Simulation summary

Formula & Case & Functional & Result \\
\hline
TS1 of aqueous Si–N scission by OH⁻ with N(CH$_{3}$)$_{4}$⁺ in the SiN cluster model Si(NHSiH$_{3}$)(NH$_{2}$)$_{2}$–NH$_{2}$ & 3 further explicit waters, etchant at 1 mol/L, its parts already together, associative path; at this point: Si-O forms & B3LYP-D4/C-PCM & d(Si–N) for the bond to the leaving group 1.721 Å; magnitude of the imaginary vibrational frequency 125 cm-1; incipient Si–O bond length 2.620 Å; angle θ between the incipient bond and the bond to the leaving group (LG) 80 deg \\
third intermediate in the aqueous cleavage of the Si-N bond of Si(NH2)2(OH)-NH2 (a cluster model of silicon nitride) by HF with H3PO4 & 3 further explicit waters, etchant at 1 mol/L, its parts already together, associative path; at this point: adduct & B3LYP-D4/C-PCM & d(Si–N) for the bond to the leaving group 1.933 Å; interatomic distance between Si and F in the new bond 1.640 Å; bond angle between the newly attached and departing groups 89 deg \\
second reaction intermediate for Si–N bond cleavage by H$_{3}$PO$_{4}$ in the silicon nitride cluster model Si(NH$_{2}$)$_{2}$(OH)-NHSiH$_{3}$ in aqueous solution & 1 further explicit water, etchant at 1 mol/L, associative path; at this point: adduct & B3LYP-D4/C-PCM & d(Si–N) for the bond to the leaving group 1.724 Å \\
the first intermediate in the aqueous cleavage of the Si-N bond of SiF3-N(SiH3)2 (a cluster model of silicon nitride) by HF2⁻ & no further explicit waters, etchant at 1 mol/L, associative path; at this point: adduct & B3LYP-D4/C-PCM & d(Si–N) for the bond to the leaving group 1.731 Å \\
second intermediate that forms as the OH⁻ ion splits the Si–N bond of an aqueous Si(OH)$_{3}$-NHSiH$_{3}$ cluster used to model Si3N4 & 1 further explicit water, etchant at 1 mol/L, associative path; at this point: adduct & B3LYP-D4/C-PCM & d(Si–N) for the bond to the leaving group 2.098 Å \\
fourth transition state in the aqueous cleavage of the Si-N bond of Si(NH2)2-NH in the ring Si(NH2)2NH(SiH2NH)3 (a cluster model of silicon nitride) by HF with H3O⁺ & 3 further explicit waters, etchant at 1 mol/L, its parts already together, associative path; at this point: Si-F forms & B3LYP-D4/C-PCM & d(Si–N) for the bond to the leaving group 1.933 Å; magnitude of the imaginary vibrational frequency 114 cm-1; incipient Si–F bond length 2.580 Å; angle θ between the incipient bond and the bond to the leaving group (LG) 83 deg \\
second transition state of the Si-N bond-breaking wet-etch reaction between aqueous HF and Si(OH)$_{3}$-NH$_{2}$ (SiN_x cluster model) & 6 further explicit waters, etchant at 1 mol/L, associative path; at this point: Si-N breaks and H transfer & B3LYP-D4/C-PCM & d(Si–N) for the bond to the leaving group 2.530 Å; magnitude of the imaginary vibrational frequency 44 cm-1 \\
fourth transition state in the aqueous cleavage of the Si-N bond of SiF3-NHSiH3 (a cluster model of silicon nitride) by HF2⁻ with NH4⁺ & 3 further explicit waters, etchant at 1 mol/L, its parts already together, associative path; at this point: 2 H transfers & B3LYP-D4/C-PCM & d(Si–N) for the bond to the leaving group 1.978 Å; magnitude of the imaginary vibrational frequency 483 cm-1 \\
second transition state in the aqueous cleavage of the Si-N bond of Si(NHSiH3)2(OH)-NHSiH3 (a cluster model of silicon nitride) by water (helped by acetic acid) & 3 further explicit waters, etchant at 1 mol/L, associative path; at this point: Si-N breaks & B3LYP-D4/C-PCM & d(Si–N) for the bond to the leaving group 2.460 Å; magnitude of the imaginary vibrational frequency 116 cm-1 \\
2nd TS of Si-N scission in SiCN wet etching (etchant HF, water solvent, cluster model Si(OH)$_{3}$-N(CH$_{3}$)SiH$_{3}$) & 3 further explicit waters, etchant at 1 mol/L, associative path; at this point: Si-N breaks & B3LYP-D4/C-PCM & d(Si–N) for the bond to the leaving group 2.424 Å; magnitude of the imaginary vibrational frequency 128 cm-1 \\
first transition state for H$_{3}$PO$_{4}$-assisted hydrolysis of the Si–N bond in SiF$_{3}$-NHSi(CH$_{3}$)$_{3}$ (SiCN cluster model) in aqueous solution & 3 further explicit waters, etchant at 1 mol/L, associative path; at this point: Si-O forms & B3LYP-D4/C-PCM & d(Si–N) for the bond to the leaving group 1.686 Å; magnitude of the imaginary vibrational frequency 141 cm-1; incipient Si–O bond length 2.288 Å; angle θ between the incipient bond and the bond to the leaving group (LG) 83 deg \\